Calculated properties

With r2SCAN+rVV10, we obtain for a 4-layer stack of InSe in AbbA BccB CbbC BccB stacking (atomic planes listed from the bottom, A/B/C for anions and a/b/c for cations) (remark: not checked against measurements) a fraction of the CBM probability density in layer 1 from the bottom of 20 %, a fraction of the CBM probability density in layer 2 from the bottom of 31 %, a fraction of the CBM probability density in layer 3 from the bottom of 30 % and a fraction of the CBM probability density in layer 4 from the bottom of 19 %.

With HSE06 ΔSCF, we obtain for an O atom (bonded to 1 Ga at 1.75 Å, 1 Zn at 2.00 Å and 1 In at 2.08 Å; 3.0 Å from the defect's centre; 1.8 Å into the amorphous InGa3Zn2O8 from the interface) at an O vacancy with added F (charge +1; 0.8 Å into the amorphous InGa3Zn2O8 from the interface) in a stack of all-amorphous HfO2-on-InGa3Zn2O8 stack (remark: atoms' shifts narrowly missed their lab check; one small model of the interface; includes a wider rearrangement of the stack) an O 1s core-level shift with respect to the mean binding energy in the interior of a-InGa3Zn2O8 without the defect of -0.09 eV.

Calculations on the reaction SiCl2(g) + H* → SiHCl2* (insertion in a surface bond) at a surface Si atom at a step's edge on H-covered 4H-SiC(000-1) with bilayer steps (2.62 nm² cell) with r2SCAN+rVV10 yield a qB(reacting H, TS) of -0.69 e.

With r2SCAN+rVV10, we obtain for the reaction PH3 → PH2* + H* (with the H going to the surface's O, opening one of the surface's Si-O bonds) on SiO2 (amorphous, dried, strained exposed Si, 1.4 free OH/nm²) (1.45 nm² of surface per supercell) (remark: one patch of a glass that a learned potential made; the slab has a lower form) a length of the new H-O bond in the product of 0.96 angstrom and a length of the new P-Si bond in the product of 2.23 angstrom.

Calculations on the gas-phase dissociative ionization e⁻ + AlF(NH2)2 → AlF(NH2) + NH2⁺ + 2 e⁻ with PBE0-D3(BJ)//ωB97X-D3(BJ) (remark: not checked against measurements) yield a minimum energy thermochemically required for the reaction at 0 K of 15.49 eV.

Calculations on a Ga atom (bonded to 4 O; 3.77 Å from the defect) at an O vacancy holding two H (charge +2; as one H on metal and a hydroxyl; the missing O was bonded to 3 Ga; nearest metals Ga at 1.8 Å, Ga at 1.9 Å, Ga at 2.2 Å, Ga at 3.4 Å and Ga at 3.7 Å) in amorphous gallium zinc oxide with an atomic Ga:Zn ratio of 5:1 with HSE06 on r2SCAN geometries (remark: such values missed their lab check; a learned potential made the glass; the sign means little, as η is near 1) yield a ⁷¹Ga QCC (C_Q) of 24.3 MHz.

Calculations on the reaction O-H* + SiCl4 → O-SiCl3* + HCl (first ligand exchange) on hydroxylated (0001) surface of α-Al2O3 with a bridging OH density of 15.3 nm⁻² (slab model with a 1.37 nm² lateral cell) with transition-state theory on r2SCAN+rVV10 (remark: this method missed its lab check on barriers) yield a log10 r (r in s⁻¹ per free site), from the gas phase at 1 Torr and 100 °C of -4.3, a log10 r (r in s⁻¹ per free site), from the gas phase at 1 Torr and 200 °C of -3.1, a log10 r (r in s⁻¹ per free site), from the gas phase at 1 Torr and 300 °C of -2.3, a log10 r (r in s⁻¹ per free site), from the gas phase at 1 Torr and 400 °C of -1.7, a lg(k/s⁻¹), adsorbed state → TS, at 100 °C of 1.3 and a lg(k/s⁻¹), adsorbed state → TS, at 200 °C of 3.5.

With HSE06//r2SCAN+rVV10, we obtain for a single W adatom on monolayer h-BN (remark: the same calculation in r2SCAN+rVV10 missed its lab check on barriers) a hopping barrier along the easiest diffusion direction of 0.005 eV.

Calculations on a Zn atom (bonded to 4 O; 3.16 Å from the defect) at an O vacancy holding one H (charge +1; as H on metal; the missing O was bonded to 2 Ga and 1 Zn; nearest metals Zn at 2.0 Å, Ga at 2.5 Å, Ga at 3.3 Å, In at 3.6 Å and In at 3.7 Å) in amorphous InGaZnO4 with a low mass density of 4.75 g cm⁻³ with r2SCAN (remark: not checked against measurements; a learned potential made the glass; includes a lasting rearrangement of the glass; without the cell's charged background, about 0.2 eV higher per unit of positive charge; with the core hole its sign may differ) yield a Zn 1s binding energy shift in the initial-state approximation, relative to the Zn mean in the pristine film of -0.32 eV and an initial-state zinc 1s core-electron binding energy minus that of the same atom without the defect of 0.30 eV.

Calculations on MoCl5 adsorbed on a full inhibitor layer of acetic acid (bound by AcOH + OH* → C2H3O2* + H2O; 6.7 per nm²) on amorphous HfO2 with 6.7 OH per nm² (1.19 nm² cell) with rev-vdW-DF2//r2SCAN+rVV10 (remark: not checked against measurements; one patch of a glass that a learned potential made) yield a molecular adsorption energy, E(surface + molecule) − E(surface) − E(molecule) of -1.18 eV.

With PBEsol, we obtain for polar orthorhombic ZrO2 doped with 6.25% La (cation-site basis) with both compensating (1.56%) and uncompensated (1.56%) vacancies on the O sites (no applied stress, one SQS realization with cell contents Zr30La2O62) (remark: not checked against measurements) a calculated bandgap (counting any defect levels) of 0.30 eV.

With LC-ωPBE-D3(BJ)/SMD//B3LYP-D4 with no outer waters, we obtain for the aqueous conversion of [Hg(NO3)(H2O)5]⁺ (octahedral, singlet, ligand bound by 1 O) to [Hg(NO3)(H2O)3]⁺ (trigonal bipyramidal, singlet, ligand bound by 2 O) (balanced by liquid water; ligand, in any protonation state: nitrate) (remark: not checked against measurements) a ΔG°(25 °C) of -9.0 kJ mol⁻¹.

Calculations on a C atom (bonded to H and C, and to Al and 2 Ni of the surface; one of 2 alike) of intact adsorbed C2H2 on bare, unpassivated (110) NiAl (surface coverage 1.08 nm⁻²) with RPBE ΔSCF on r2SCAN+rVV10 geometries (remark: its lab check passed, but had no case like this) yield a C 1s BE (vs. EF, one-point calibration to experiment) of 283.57 eV.

Calculations on the aqueous cleavage of the Ge-H bond of GeH(GeH3)2-H (a cluster model of germanium) by OH⁻ with N(CH3)4⁺ (3 further explicit waters, etchant at 1 mol/L, its parts already together, direct path with no adduct) with ωB97M-V/C-PCM//B3LYP-D4 (remark: this method missed its lab check; rough, as its top isn't a saddle; ωB97M-V's barriers for Ge and SiGe are far above those from measured etch rates) yield a ΔG‡ at 25 °C (maximum rise in G from the reactants or any prior minimum) of 125.0 kJ mol⁻¹ and a log10 of the Eyring rate constant per bond (s⁻¹) at 25 °C and 1 M preassociated etchant of -9.1.

Calculations on an In atom (bonded to 6 O; 3.47 Å from the defect) at interstitial H (charge -1; as a hydroxyl; nearest metals In at 2.6 Å, In at 2.8 Å, Zn at 2.8 Å, In at 2.9 Å and Zn at 3.0 Å) in non-crystalline In–Ga–Zn oxide with [In]:[Ga]:[Zn] = 4:2:3 with r2SCAN (remark: not checked against measurements; a learned potential made the glass; it may ionize in a larger cell; metals trap two of the electrons, and in HSE06 such forms are almost never as stable as charge +1; without the cell's charged background, about 0.2 eV higher per unit of positive charge; with the core hole its sign may differ) yield an In 1s binding energy shift in the initial-state approximation, relative to the In mean in the pristine film of -0.06 eV and an initial-state indium 1s core-electron binding energy minus that of the same atom without the defect of 0.09 eV.

With r2SCAN, we obtain for an O atom (bonded to 1 In and 2 Ga; 2.27 Å from the defect) at an O vacancy holding one H (charge +1; as H on metal; the missing O was bonded to 3 Ga; nearest metals Ga at 2.0 Å, Ga at 2.2 Å, Ga at 2.7 Å, Ga at 3.0 Å and Ga at 3.3 Å) in amorphous In-Ga oxide (In:Ga = 1:5) (remark: such values missed their lab check; a learned potential made the glass; includes a lasting rearrangement of the glass) a ¹⁷O C_Q of 6.04 MHz and an electric-field-gradient (EFG) asymmetry η of 0.53.